Relaxed structures from a DFT study of the aqueous cleavage of the Si-O bond of Si(OH)3-OSiH3 (a cluster model of SiO2) by water (helped by HF); 3 further explicit waters

They can include metastable forms and fragments. Learned potentials proposed many of the starting structures.

The reactants' complex (1 F, 15 H, 8 O and 2 Si atoms, singlet), relaxed in B3LYP-D4 in a continuum of water:
26
pbc="F F F"
O -1.648 0.487 -1.532
Si -1.082 -0.892 -0.846
O 0.519 -1.088 -1.019
O -1.541 -0.676 0.719
O -1.787 -2.204 -1.48
Si -1.569 -3.654 -2.241
O 2.105 0.963 -0.35
F 0.636 1.637 3.526
O -0.067 2.683 -0.465
O 2.859 0.757 2.236
O -1.069 1.813 1.873
H -1.646 0.559 -2.498
H 1.137 -0.348 -0.767
H -1.33 -1.371 1.361
H -2.908 -4.214 -2.528
H -0.822 -3.45 -3.505
H -0.813 -4.574 -1.358
H 2.438 0.9 0.586
H 2.888 1.086 -0.907
H 3.603 1.331 2.476
H 0.782 2.181 -0.463
H -0.12 1.711 2.793
H -0.667 2.112 -0.983
H 2.095 1.096 2.755
H -0.687 2.246 1.057
H -1.306 0.909 1.562
